DFT (r2SCAN) predicts that BaLa2MnN4 (Cmcm, #63) has a quadrupole coupling size (La) of 23.6 MHz, a highest NQR line (La) of 5.02 MHz, a field gradient Vzz (Mn) of 4.12 ×10²¹ V/m², a field gradient's asymmetry (Mn) of 0.20, a quadrupole coupling size (Mn) of 32.9 MHz and a highest NQR line (Mn) of 9.79 MHz.
DFT (r2SCAN) gives Nb2V2C3 (C2/m, #12) a quadrupole coupling size (V) of 8.30 MHz and a highest NQR line (V) of 1.76 MHz.
r²SCAN+rVV10 gives CaLa2BiN (P4/mmm, #123) a quadrupole coupling size (La) of 155 MHz, a highest NQR line (La) of 33.1 MHz, a field gradient Vzz (Bi) of -14.3 ×10²¹ V/m², a field gradient's asymmetry (Bi) of 0.00, a quadrupole coupling size (Bi) of 146 MHz and a highest NQR line (Bi) of 24.4 MHz.
DFT (r2SCAN) gives LiSr2ScB4O10 (P21/c, #14) a quadrupole coupling size (Sc) of 11.7 MHz and a highest NQR line (Sc) of 2.44 MHz.
DFT (r2SCAN) gives Mn2Pd9As (P4/mmm, #123) a quadrupole coupling size (As) of 8.44 MHz and a highest NQR line (As) of 4.22 MHz.
DFT (r2SCAN) predicts that Hf2In2C (R-3m, #166) has a quadrupole coupling size (In) of 428 MHz, a highest NQR line (In) of 71.3 MHz, a field gradient Vzz (C) of 0.19 ×10²¹ V/m² and a field gradient's asymmetry (C) of 0.00.
r²SCAN+rVV10 gives Rb2Li2PuSe4 (C2/m) a quadrupole coupling size (Li) of 0.050 MHz and a highest NQR line (Li) of 0.025 MHz.
DFT (r2SCAN) predicts that AuTi4N2S (P-6m2, #187) has a quadrupole coupling size (S) of 5.60 MHz and a highest NQR line (S) of 2.80 MHz.
DFT (r2SCAN) predicts that LaPdAuZn (R3m) has a quadrupole coupling size (Pd) of 140 MHz, a highest NQR line (Pd) of 41.9 MHz, a field gradient Vzz (Zn) of 7.50 ×10²¹ V/m², a field gradient's asymmetry (Zn) of 0.00, a quadrupole coupling size (Zn) of 22.1 MHz and a highest NQR line (Zn) of 6.64 MHz.
DFT (r2SCAN) gives SrIrCu2 (R-3m, #166) a quadrupole coupling size (Cu) of 19.9 MHz and a highest NQR line (Cu) of 9.95 MHz.
r²SCAN+rVV10 predicts that C18H14Cl2CoN2 (P2/c, #13) has a quadrupole coupling size (Co) of 44.9 MHz, a highest NQR line (Co) of 8.61 MHz, a field gradient Vzz (Cl) of 9.38 ×10²¹ V/m², a field gradient's asymmetry (Cl) of 0.10, a quadrupole coupling size (Cl) of 18.5 MHz and a highest NQR line (Cl) of 9.28 MHz.
r²SCAN+U gives BaMn(PO4)ClF (P21/c, #14) a quadrupole coupling size (Mn) of 20.6 MHz, a highest NQR line (Mn) of 6.05 MHz, a field gradient Vzz (P) of -0.79 ×10²¹ V/m², a field gradient's asymmetry (P) of 0.66, a field gradient Vzz (Cl) of 5.61 ×10²¹ V/m² and a field gradient's asymmetry (Cl) of 0.23.